r²SCAN+rVV10 on rev-vdW-DF2 geometries run on pristine Cu(111), ordered monolayer of the phosphonic acid C6H2F5O3P (R-PO(OH)2 → RPO3H* + ½ H2, R = pentafluorophenyl), areal density 2.6 nm⁻², 1-molecule supercell (remark: not checked against measurements) finished: reaction energy per molecule (from the uncoated surface and the gas, negative if favourable) = -1.61 eV, work function of the uncoated surface = 4.97 eV
optB88-vdW on rev-vdW-DF2 geometries run on bare Mo(110), ordered monolayer of the phosphonic acid C8H19O3P (R-PO(OH)2 → RPO3* + H2, R = octyl), 4.09 molecules per nm², 2 per cell (remark: not checked against measurements) finished: reaction energy per molecule (from the uncoated surface and the gas, negative if favourable) = -4.24 eV